Simulation summary

cubic Bi12GaO20 [I23]; r2SCAN; computed electronic band gap 0.00 eV
rhombohedral AgFe(CO3)(SeO3) [R3], (10-17) surface; r²SCAN+U; surface energy 0.36 J/m²